Computed values

VCo [P4/nmm] by HSE06 (remark: doubtful) => computed band gap 0.00 eV